Calculated properties

Q: What does r2SCAN+rVV10 give for the (010) surface of RaCO3 (Pmmn)?
A: The E_surf is 0.64 J/m².

Q: What does DFT-r2SCAN give for Ga₂Ir₂Ru₂CsAs₂ (P4̄m2, #115)?
A: The bulk elastic modulus is 67 GPa.

Task: estimate the DFT-r2SCAN result for the (001) surface of AgCuAl2Se4 (I-42m) (remark: may be polar).
Answer: E_surf 1.07 J/m²

Q: What does DFT-r2SCAN give for the (0001) surface of AlB2 (P6/mmm) (slab: large)?
A: The E_ad of H using r²SCAN is -0.71 eV, the E_ad of S using r²SCAN is -2.34 eV and the r2SCAN-calculated ΔΔE_ads(H − S) is 1.63 eV.

Task: estimate the r2SCANh result for Ti₈GaMg₃₀CuN₃₂ (P1, #1).
Answer: average volume per atom 11.7 Å³ per atom

In the lab, AlAs (F-43m) shows a density of 3.76 g/cm³ (zincblende, calculated from lattice parameter) and a cohesive energy of 4 eV per atom (zincblende).
Q: What does DFT-r2SCAN give for zinc-blende AlAs (F4̄3m, #216)?
A: The volumetric mass density is 3.70 g/cc, the energy relative to the most stable decomposition products is -626 meV per atom and the crystal binding energy relative to isolated atoms is 3.86 eV per atom.

Task: estimate the DFT-r2SCAN result for a neutral missing manganese atom in Pt₆Mn₂B (Fm3̄m, #225) (Mn-rich).
Answer: E_f 2.70 eV

Task: estimate the DFT-r2SCAN result for a (101̄) slab of Ni₂Fe₅Nb₄Si (C2/m, #12).
Answer: E_surf 2.68 J/m²

Q: What does DFT-r2SCAN give for InIrSb (F4̄3m, #216)?
A: The shear modulus G is 34 GPa and the elastic modulus is 93 GPa.

Task: estimate the r2SCAN+rVV10 result for Ta₃AsSe (I4mm, #107).
Answer: magnetization M 0.00 μ_B/atom

Task: estimate the DFT-r2SCAN result for AuLuBaSe₃ (Cmcm, #63).
Answer: magnetization M 0.00 μ_B/atom

Q: What does DFT-r2SCAN give for Bi₃Ba₇NaSe₃ (R3, #146)?
A: The average volume per atom is 39.1 Å³ per atom.

Task: estimate the r2SCAN, against HSE06's band edges result for substitutional antimony on the tellurium site in GaCuSiTe₄ (I4̄, #82).
Answer: defect donor level below the conduction band edge 1.18 eV, energy of the defect's acceptor level (E_VBM = 0) 0.49 eV and depth of the defect's deepest level from the nearer band edge 0.49 eV

Task: estimate the DFT-HSE06 result for W₆La₄O₂₃F (P1̄, #2).
Answer: average volume per atom 15.2 Å³ per atom

Task: estimate the DFT-r2SCAN result for a neutral missing mercury atom in Hg₂AgZr₃ (Cmmm, #65).
Answer: change in net magnetic moment per vacancy 0.96 μB

When TiLiO2 (Fm-3m) is measured, the density is 3.8 g/cm³ (powder, cubic, disordered Li and Ti).
Q: What does DFT-r2SCAN give for lithiated spinel TiLiO₂?
A: The volumetric mass density is 4.00 g/cc, the energy relative to the most stable decomposition products is 38 meV per atom, the crystal binding energy relative to isolated atoms is 5.82 eV per atom and the DOS at E_F is 0.43 per eV per atom.